DFT results

r2SCAN+rVV10 run on H2O2 on an amorphous SiO2 surface with an Si-CH3 density of 4.1 nm⁻², coverage 0.69 per nm², intact (remark: one small patch, and a learned potential made the glass; at best metastable, as a reacted form is lower in r2SCAN+rVV10) finished: closest H···O hydrogen-bonding contact from adsorbate O-H to the acceptor O = 1.80 Å, largest change in d(O–H) from the free to the adsorbed molecule = 0.008 Å, largest change in d(O–O) from the free to the adsorbed molecule = -0.001 Å
r2SCAN+rVV10 run on SiMe3(NEt2) adsorbed on TiN(111), with a full layer of O in the places of the next N, and H on one O in three, coverage 1.08 per nm², intact (remark: an idealized termination) finished: d_min(H···N) for O-H···N hydrogen bonds donated by the surface = 1.58 Å, largest change in d(Si–N) from the free to the adsorbed molecule = 0.059 Å, largest change in d(C–N) from the free to the adsorbed molecule = 0.033 Å